[HISS] Co2AgCu2Al5 [Cm], neutral Al vacancy (6-fold site), 30-atom cell (remark: doubtful: the average over energy may be far from the value at the Fermi level itself, and can even change the other way): average DOS within approximately ±0.4 eV of the Fermi level = 0.254 states/eV per atom
[DFT-r2SCAN] tetragonal CrMnPd6 [P4/mmm], Mo_Mn defect, 1 out of 4: average DOS within approximately ±0.4 eV of the Fermi level = 1.002 states/eV per atom, spin polarisation in the vicinity of the Fermi level = 29.59 %, total spin moment ms of the cell = 26.92 Bohr magnetons, maximum site-projected spin moment = 4.322 Bohr magnetons
[DFT-r2SCAN] SrPdSi3 [I4mm], As substituting for Si (5-fold site), 1 in 27: average DOS within approximately ±0.4 eV of the Fermi level = 0.311 states/eV per atom
[DFT-r2SCAN] NbWMoCo5 [Amm2]: average DOS within approximately ±0.4 eV of the Fermi level = 0.879 states/eV per atom, spin polarisation in the vicinity of the Fermi level = -8.36 %, maximum site-projected spin moment = 1.407 Bohr magnetons